Calculated properties

When a surface Hf atom (bonded to 6 O, and to O of the adsorbate; 3.0 Å below the adsorbate-free surface's top heavy atom) beside intact adsorbed H2O on amorphous HfO2 with 6.7 OH per nm² (coverage 0.84 per nm²) is calculated with r²SCAN ΔSCF on r²SCAN+rVV10 geometries (remark: its lab check passed, but had no case like this; one small patch, and a learned potential made the glass; its calibration, in a metal, may not carry over; less sure for a transition metal in a compound), the Hf 4f7/2 core-level binding energy (CLBE, from the surface's pre-adsorption vacuum level, aligned to one measured peak) is 20.90 eV.